Simulation summary

When interstitial O at the core of the 30° Shockley partial dislocation with As core atoms in gallium(III) arsenide in F$\bar{4}$3m (Burgers vector 1/6⟨112⟩, line along ⟨110⟩, glide plane (111), core structure: glide set, with its core atoms paired along the line, one defect per 16.0 Å of line) is calculated with r²SCAN (remark: this method missed its lab check in Si), the dislocation binding energy for a Fermi level 0.1 eV above the valence band maximum, positive if attractive is 0.81 eV and the dislocation binding energy for a Fermi level 0.65 eV above the valence band maximum, positive if attractive is 1.10 eV.
We ran r²SCAN on substitutional N on the Si site at a perfect screw dislocation in silicon in Fd$\bar{3}$m (Burgers vector 1/2⟨110⟩, line along ⟨110⟩, core structure: glide set, reconstructed with a double period, one defect per 15.4 Å of line) (remark: this method missed its lab check; the clean core has a lower form, which was corrected for) and found that its dislocation binding energy for a Fermi level 0.21 eV above the valence band maximum, positive if attractive is 1.54 eV and its dislocation binding energy for a Fermi level 0.57 eV above the valence band maximum, positive if attractive is 1.54 eV.